Simulation summary

GaN (gallium nitride), interstitial Mo atom (Mo<sub>i</sub>), charge +3, spin 3/2, about Cs symmetry, nucleus: Ga with 4 N at 1.82 to 2.21 Å, 1 Mo at 2.48 Å and 1 Ga at 2.62 Å, 2.48 Å from the atom with the most spin / DD-PBE0 on HSE06 geometries (remark: the isotropic part lacks core polarization) / ⁶⁹Ga isotropic hyperfine coupling: -17.5 MHz / Ga-69 dipolar hyperfine constant A<sub>dip</sub> (A∥ = A<sub>iso</sub> + 2A_dip): 4.62 MHz